[r2SCAN] keithconnite (Pd20Te7): magnetic moment = 0.00 μB/atom
[r2SCAN] Li2BeCl4 [Fddd]: magnetic moment = 0.00 μB/atom
[r2SCAN] cubic Cu3MnCr4O12 [Im-3, No. 204]: magnetic moment = 0.00 μB/atom
[r²SCAN+rVV10] orthorhombic HgCd2BeTe4 [Cmc21, No. 36]: magnetic moment = 0.00 μB/atom